DD-r2SCAN gives the F–F complex (F<sub>O</sub>–F<sub>O</sub>) in monoclinic hafnium oxide (in its lowest form at each charge) (remark: the supercell may bias an open shell's anisotropy; not checked against measurements) a strain derivative of the defect formation energy, dE_f/dε, for biaxial tension in the (001) plane, q = -1, E<sub>F</sub> at the VBM of 27 meV/% and a strain coefficient of the formation energy for uniaxial stress along [100], tension positive, charge state q = -1, E<sub>F</sub> = VBM of 25 meV/%.
DD-r2SCAN gives B on Si's site next to B on Si's site in alpha-quartz SiO2 (P3221) (in its lowest form at each charge) (remark: the supercell may bias an open shell's anisotropy; not checked against measurements) a strain derivative of the defect formation energy, dE_f/dε, for biaxial tension in the (001) plane, q = -1, E<sub>F</sub> at the VBM of 91 meV/%, a strain derivative of the defect formation energy for uniaxial stress along [100] (tensile strain positive), charge state -1, E<sub>F</sub> at the VBM, minimum over defect orientations of 27 meV/% and a max ∂E<sub>form</sub>/∂ε for [100] uniaxial stress, tension positive, maximum taken over orientations, charge state q = -1, ε<sub>F</sub> = VBM of 50 meV/%.
DD-r2SCAN predicts that a Rh-on-Zr substitution (Rh<sub>Zr</sub>) in monoclinic zirconia (P2<sub>1</sub>/c) (in its lowest form at each charge) (remark: the supercell may bias an open shell's anisotropy; not checked against measurements) has a formation energy sensitivity to equibiaxial tensile strain in the (001) plane for the defect with charge 0, ∂E<sub>form</sub>/∂ε of 136 meV/% and a strain coefficient of the formation energy for uniaxial stress along [100], tension positive, charge state q = 0 of 0 meV/%.
HSE06 gives Nb on Si's site in beta-Si3N4 (P63/m) (in its lowest form at each charge) (remark: the supercell may bias an open shell's anisotropy; not checked against measurements) a formation energy sensitivity to equibiaxial tensile strain in the (001) plane for the defect with charge 0, ∂E<sub>form</sub>/∂ε of -190 meV/%, a minimum ∂E<sub>form</sub>/∂ε over orientations, uniaxial tension along [100] with lateral relaxation, charge state 0 of -106 meV/% and a strain sensitivity of the defect formation energy under [100] uniaxial tensile stress, signed maximum over orientations (q = 0) of -9 meV/%.
HSE06 gives the W–F complex (W<sub>In</sub>–F<sub>i</sub>) in InGaZnO<sub>4</sub> (IGZO) (P2/m) (with its cations ordered, in its lowest form at each charge) (remark: the supercell may bias an open shell's anisotropy; not checked against measurements) a strain derivative of the defect formation energy, dE_f/dε, for biaxial tension in the (001) plane, q = +1, E<sub>F</sub> at the VBM of 25 meV/% and a strain coefficient of the formation energy for uniaxial stress along [100], tension positive, charge state q = +1, E<sub>F</sub> = VBM of -9 meV/%.
HSE06 predicts that a Cu-on-Hf substitution (Cu<sub>Hf</sub>) in zircon-type hafnium silicate (in its lowest form at each charge) (remark: the supercell may bias an open shell's anisotropy; not checked against measurements) has a strain derivative of the defect formation energy, dE_f/dε, for biaxial tension in the (001) plane, q = -2, E<sub>F</sub> at the VBM of 83 meV/%, a strain derivative of the defect formation energy for uniaxial stress along [100] (tensile strain positive), charge state -2, E<sub>F</sub> at the VBM, minimum over defect orientations of 30 meV/% and a max ∂E<sub>form</sub>/∂ε for [100] uniaxial stress, tension positive, maximum taken over orientations, charge state q = -2, ε<sub>F</sub> = VBM of 48 meV/%.
r²SCAN gives Cr on Ga's site in β-Ga2O3 (C2/m) (in its lowest form at each charge) (remark: the supercell may bias an open shell's anisotropy; not checked against measurements) a strain derivative of the defect formation energy, dE_f/dε, for biaxial tension in the (001) plane, q = +1, E<sub>F</sub> at the VBM of 41 meV/% and a strain coefficient of the formation energy for uniaxial stress along [100], tension positive, charge state q = +1, E<sub>F</sub> = VBM of 20 meV/%.
HSE06 predicts that a Nb-on-Al substitution (Nb<sub>Al</sub>) in corundum (alumina) (in its lowest form at each charge) (remark: the supercell may bias an open shell's anisotropy; not checked against measurements) has a formation energy sensitivity to equibiaxial tensile strain in the (001) plane for the defect with charge 0, ∂E<sub>form</sub>/∂ε of -283 meV/% and a strain coefficient of the formation energy for uniaxial stress along [100], tension positive, charge state q = 0 of -99 meV/%.
HSEsol gives a Sc-on-In substitution (Sc<sub>In</sub>) in bixbyite indium oxide (Ia-3) (in its lowest form at each charge) (remark: the supercell may bias an open shell's anisotropy; not checked against measurements) a minimum dE_f/dε over defect orientations for biaxial tensile strain in the (001) plane, q = +1, E<sub>F</sub> at the VBM of -34 meV/%, a biaxial strain coefficient of the defect formation energy ((001) plane, tensile positive), highest value over all orientations, charge state +1, Fermi energy at the valence-band edge of 40 meV/%, a strain derivative of the defect formation energy for uniaxial stress along [110] (tensile strain positive), charge state +1, E<sub>F</sub> at the VBM, minimum over defect orientations of -13 meV/% and a max ∂E<sub>form</sub>/∂ε for [110] uniaxial stress, tension positive, maximum taken over orientations, charge state q = +1, ε<sub>F</sub> = VBM of 29 meV/%.
HSE06 predicts that the N–vacancy complex (N<sub>O</sub>–V<sub>Mg</sub>) in rock-salt magnesium oxide (in its lowest form at each charge) (remark: the supercell may bias an open shell's anisotropy; not checked against measurements) has a minimum dE_f/dε over defect orientations for biaxial tensile strain in the (001) plane, q = -1, E<sub>F</sub> at the VBM of -111 meV/%, a biaxial strain coefficient of the defect formation energy ((001) plane, tensile positive), highest value over all orientations, charge state -1, Fermi energy at the valence-band edge of -53 meV/%, a strain derivative of the defect formation energy for uniaxial stress along [110] (tensile strain positive), charge state -1, E<sub>F</sub> at the VBM, minimum over defect orientations of -90 meV/% and a max ∂E<sub>form</sub>/∂ε for [110] uniaxial stress, tension positive, maximum taken over orientations, charge state q = -1, ε<sub>F</sub> = VBM of -16 meV/%.
r²SCAN predicts that a Si-on-Hf substitution (Si<sub>Hf</sub>) in ordered Hf<sub>0.5</sub>Zr<sub>0.5</sub>O<sub>2</sub> (Pc) (an ordered alloy, in its lowest form at each charge) (remark: the supercell may bias an open shell's anisotropy; not checked against measurements) has a strain derivative of the defect formation energy, dE_f/dε, for biaxial tension in the (001) plane, q = +1, E<sub>F</sub> at the VBM of -106 meV/% and a strain coefficient of the formation energy for uniaxial stress along [100], tension positive, charge state q = +1, E<sub>F</sub> = VBM of -58 meV/%.